Computed values

Within r2SCAN+rVV10, the band of the Al-O stretch of OH bonded to two Al and Hf (mixed with the C-C stretch of CH3 bonded to C; one mode per cell) at the reacting site after the step O-H* + Hf(MeCp)2Me(OMe) → O-Hf(MeCp)2(OMe)* + CH4 on surface-hydroxylated α-Al$_{2}$O$_{3}$(0001) with bridge-bonded OH at an areal density of 15.3 nm⁻² (1.4 nm² surface cell) (remark: the product may have lower forms) is found to have a mean length of the stretching bonds of 1.853 Å, a Cartesian force constant between the bond's two atoms (along the bond) of 7.6 eV/Å² and a share of the named motion in the band of 33 %. Within r2SCAN+rVV10, the band of the symmetric C-H stretch of CH2 bonded to C and N (2 modes per cell) at the reacting site after the step O-H* + SiMe3(NEt2) → O-SiMe2(NEt2)* + CH4 on amorphous SiO2 with 4.1 OH per nm² (1.5 nm² cell) (remark: one small patch, and a learned potential made the glass; the product may have lower forms) is found to have a mean length of the stretching bonds of 1.097 Å and a Cartesian force constant between the bond's two atoms (along the bond) of 28.6 eV/Å². Within PBEsol, the band of the Hf-N stretch of N bonded to two C and Hf (mixed with the symmetric Hf-C stretch of CH bonded to two C and Hf; the lower in wavenumber of 2 such; one mode per cell) at the reacting site after the step HfCp(NMe2)3 → Hf(C5H5)(NMe2)2* + NMe2* on pristine Si(100) in the p(2×2) asymmetric-dimer structure (1.2 nm² surface cell) (remark: the product may have lower forms) is found to have a mean length of the stretching bonds of 2.024 Å. Within rev-vdW-DF2, the band of the symmetric S-O stretch of O bonded to Hf and S (mixed with the skeletal bend at S bonded to C and three O; one mode per cell) at the reacting site after the step OH* + MeSO3H → O3SMe* + H2O on OH-covered monoclinic HfO$_{2}$($\bar{1}$11) (2.3 terminal OH nm⁻², 2.3 bridging OH nm⁻²) (1.3 nm² surface cell) (remark: the product may have lower forms) is found to have a mean length of the stretching bonds of 1.507 Å. The band of the antisymmetric N-C stretch of CH3 bonded to N (mixed with the rock of CH3 bonded to N; the lower in wavenumber of 2 such; one mode per cell) at the reacting site after the step Hf(NMe2)4 → Hf(NMe2)3* + NMe2* on clean Al(111) (1.1 nm² surface cell) was studied in rev-vdW-DF2 (remark: the product may have lower forms), where its mean length of the stretching bonds equals 1.481 Å. The band of the antisymmetric N-H stretch of NH2 bonded to Si (one mode per cell) at the reacting site before the step N-H* + N-Hf(NH2)3* → (N)2Hf(NH2)2* + NH3 (earlier: HfCl4 binds at N-H and loses Cl as HCl, then NH3 replaces the grafted group's Cl with NH2, releasing HCl (three times)) on β-Si$_{3}$N$_{4}$(0001) surface terminated with 6.0 NH$_{2}$ and 6.0 NH per nm² (1.5 nm² surface cell) was studied in rev-vdW-DF2, where its mean length of the stretching bonds equals 1.023 Å. Within rev-vdW-DF2, the band of the Si-F stretch of F bonded to Si (mixed with the Si-F stretch of F bonded to Ru and Si; the lower in wavenumber of 2 such; one mode per cell) at the reacting site before the step F* + SiF3* → SiF4 (earlier: SiF4 dissociates at its bond to F) on clean Ru(0001) (1.0 nm² surface cell) is found to have a mean length of the stretching bonds of 1.646 Å.